{"compound": "SrZr(BO3)2(01-12)", "space_group": "R-3, no. 148", "system": "terminated by O over B, O, O and SrZr, from the bulk band edges", "method": "HSE", "CBM depth below vacuum [eV]": 2.0}
{"compound": "Rb6HgSe4", "space_group": "P63mc", "system": "(10-10) surface, ending in Rb over 2 Rb, from the bulk band edges", "method": "HSE", "CBM depth below vacuum [eV]": 1.1}
{"compound": "ordered CdTe0.25Se0.75(010)", "space_group": "Pmm2, no. 25", "system": "terminated by CdTe over CdSe, from the bulk band edges", "method": "HSE", "CBM depth below vacuum [eV]": 4.6}
{"compound": "Ba4InNbO8 (barium indium niobium oxide)", "space_group": "Cmmm, no. 65", "system": "(100)-oriented surface, terminated by 2 O over Ba4InNbO4, from the bulk band edges", "method": "HSE", "CBM depth below vacuum [eV]": 1.4}
{"compound": "Ba2BiO4 (barium bismuth oxide)", "space_group": "P1, no. 1", "system": "(10-1)-oriented surface, terminated by a half-occupied layer of BiO2 over Ba, from the bulk band edges", "method": "HSE", "CBM depth below vacuum [eV]": 2.7}
{"compound": "Ba2P7Cl", "space_group": "P21/m", "system": "(100) surface, ending in Cl over Ba and 2 P, from the bulk band edges", "method": "HSE", "CBM depth below vacuum [eV]": 3.1}
{"compound": "ZrNF(011)", "space_group": "P21/c, no. 14", "system": "terminated by F over ZrN2, from the bulk band edges", "method": "r²SCAN", "CBM depth below vacuum [eV]": 2.6}
{"compound": "CsPbPSe4(100)", "space_group": "Pnma, no. 62", "system": "terminated by Cs over Se, from the bulk band edges", "method": "r2SCAN+rVV10", "CBM depth below vacuum [eV]": 1.9}
{"compound": "LaY3O6", "space_group": "C2", "system": "(001) surface, ending in YO3 over 2 Y, from the bulk band edges", "method": "HSE", "CBM depth below vacuum [eV]": 0.5}
{"compound": "alpha-MnSe(311)", "space_group": "Fm-3m, no. 225", "system": "terminated by a half-occupied layer of Se over Mn, from the bulk band edges", "method": "r²SCAN", "CBM depth below vacuum [eV]": 3.7}
{"compound": "C16H12N2O5Pb(021)", "space_group": "C2/c, no. 15", "system": "terminated by H (out of PbOH2) over H (out of CH), CH (out of C2H4), C (out of C2O), a half-occupied layer of C, CH, H, CO (out of C2O), CH3 (out of C2H4), C, CH, C (out of CH), C2N, PbOH (out of PbOH2) and N, from the bulk band edges", "method": "r2SCAN+rVV10", "CBM depth below vacuum [eV]": 2.6}
{"compound": "ScGa(BO3)2(10-14)", "space_group": "R-3, no. 148", "system": "terminated by O over O and ScGaB2O2, from the bulk band edges", "method": "r²SCAN", "CBM depth below vacuum [eV]": 2.9}
{"compound": "BaZrO3 (barium zirconium oxide)", "space_group": "I4/mcm, no. 140", "system": "(001)-oriented surface, terminated by BaO over ZrO2, from the bulk band edges", "method": "HSE", "CBM depth below vacuum [eV]": -0.1}
{"compound": "AgMn(PO4)2(001)", "space_group": "C2/m, no. 12", "system": "terminated by a half-occupied layer of Ag over O, from the bulk band edges", "method": "HSE", "CBM depth below vacuum [eV]": 5.5}
{"compound": "ordered In0.75Al0.25Sb(101)", "space_group": "I-42m, no. 121", "system": "terminated by In over Sb, from the bulk band edges", "method": "HSE", "CBM depth below vacuum [eV]": 4.1}
{"compound": "Sr3CaRhO6 (strontium calcium rhodium oxide)", "space_group": "R-3c, no. 167", "system": "(10-11)-oriented surface, terminated by O over SrCa, from the bulk band edges", "method": "HSE", "CBM depth below vacuum [eV]": 2.1}